Within r2SCAN ΔSCF, a scandium-on-hafnium substitution (ScHf) in ordered Hf0.5Zr0.5O2 (Pc) (polar orthorhombic phase, Hf and Zr in alternate (001) planes, charge -1, atom: Zr with 7 O at 2.01 to 2.28 Å, 3.7 Å from the defect) (remark: such values missed their lab check, which had only other elements) is found to have a Zr 3d core-level shift (CLS) referenced to the ideal bulk crystal of -0.22 eV, an initial-state Zr 3d binding-energy shift with respect to the pristine crystal of -0.22 eV and a screening contribution to the Zr 3d binding-energy shift with respect to the pristine crystal of 0.00 eV. Within rev-vdW-DF2 with spin-orbit coupling, single-layer SnS2 stacked on polar single-layer Ga2Se3 with the α-In2Se3 structure (1×1 on 1×1 cells, the polar layer strained to fit, the polar layer's dipole away from SnS2, which lies on its sixfold side) (remark: not checked against measurements) is found to have a conduction-band offset (CBO) of SnS2 with respect to the polar layer of -0.409 eV and a SnS2 conduction band edge position versus the vacuum level outside the polar layer's bottom surface of -4.183 eV. conversion of the ring species cyclo[C(CH2CH3)CH2CH2CH2CH2CH]* to cyclo[C(CH2CH3)CH2CH2CH2CHCH]* with release of H* onto Mo(321) was studied in non-spin-polarized r2SCAN+rVV10//rev-vdW-DF2 (remark: the same calculation in rev-vdW-DF2 missed its lab check; these minima needn't be the lowest), where its forward E_b with the local minimum just ahead of the TS on the path as initial state equals 0.204 eV and its transition-state energy relative to the local minimum just after it on the reaction path equals 0.654 eV. Within harmonic transition-state theory on r2SCAN+rVV10//rev-vdW-DF2, the elementary step SiH2Cl2* → SiH2Cl* + Cl* on the Si-terminated (210) surface of TiSi (cell with b < c < a) (remark: the same calculation in rev-vdW-DF2 missed its lab check on barriers; it probably has a faster way to split) is found to have a log10 of the rate constant of the forward reaction in s⁻¹ at 200 °C of 11.5, a log10 of the rate constant of the forward reaction in s⁻¹ at 300 °C of 11.7, a log10 of the rate constant of the forward reaction in s⁻¹ at 400 °C of 11.8, a common logarithm of the rate constant of the back reaction in s⁻¹ per site, at 300 °C and unit coverages of 8.7 and a log₁₀ of the surface reaction probability per collision from the gas phase at 300 °C of 0.0. atomic Si adsorbed on Si-terminated tetragonal WSi2(112) was studied in rev-vdW-DF2 (remark: this method missed its lab check), where its formation energy referenced to gas-phase SiH4 and H2 equals -0.16 eV. An O atom (neighbours Ga at 1.85 Å (which has 4 O), Ga at 1.93 Å (4 O), Zn at 1.97 Å (4 O); 3.58 Å from the defect) at an O vacancy holding one H (charge -1; as H on metal; the missing O was bonded to 2 In and 1 Ga; nearest metals Ga at 1.8 Å, In at 1.8 Å, In at 2.0 Å, Ga at 3.2 Å and Ga at 3.2 Å) in amorphous In-Ga-Zn oxide (In:Ga:Zn = 1:3:2) was studied in LAK ΔSCF on r2SCAN geometries (remark: not checked against measurements; a learned potential made the glass; it may ionize in a larger cell; metals trap two of the electrons, and in HSE06 such forms are almost never as stable as charge +1; without the cell's charged background, about 0.2 eV higher per unit of positive charge), where its ΔBE(O 1s) relative to the O mean in the defect-free film equals 0.05 eV. Within r2SCAN, a free-standing 0.45 nm thick (100) film of IrAl (Pm-3m) (3 atomic layers, both faces Al-terminated) (remark: not checked against measurements) is found to have an E − E_bulk per atom (0 K, μ of excess atoms set to that of metallic Al) of 0.588 eV atom⁻¹ and a nominal-area surface energy γ (0 K, excess atoms at the chemical potential of bulk Al metal) of 1.58 J/m². Within binary-encounter-Bethe (BEB) theory on Hartree-Fock orbitals with an ωB97M-V threshold, gaseous PH(CF3) (name: hydrido(trifluoromethyl)phosphorus) (remark: not checked against measurements) is found to have a maximum total electron ionization cross section σ_max of 7.44 Å² and an E(σ_max) for electron-impact ionization of 97 eV. the gas-phase reaction TeMeF → TeMe + F was studied in CCSD(T)//PBE0-D3(BJ) (remark: spin-orbit coupling is treated only roughly), where its bond dissociation enthalpy at 298 K equals 341.1 kJ mol⁻¹. the perovskite compound TbScO3 (stress-free, space group Pnma, pseudocubic axes a ≤ b ≤ c) was studied in PBEsol, where its cell parameter a equals 3.927 Å, its cell length b equals 3.927 Å, its c equals 3.936 Å and its volume per formula unit equals 60.62 Å3. Ru_W with an adjacent Se vacancy in freestanding single-layer 2H-WSe2 was studied in HSE06 (remark: a hybrid suits the metal reservoir poorly; not checked against measurements), where its formation energy when neutral (from hcp Ru, bcc W and solid Se) equals 3.47 eV. Within HSE06 on r2SCAN+rVV10 geometries, tetragonal (P42/nmc) HfO2 with Ni on 9.38% of the cation sites and compensating vacancies on 4.69% of the O sites (stress-free, one quasi-random Hf29Ni3O61 cell) (remark: the same calculation in r2SCAN+rVV10 missed its lab check; the tetragonal cell is distorted, and is tetragonal only on average) is found to have a relative energy (polar Pca2_1 phase = 0) of -15.1 meV per formula unit.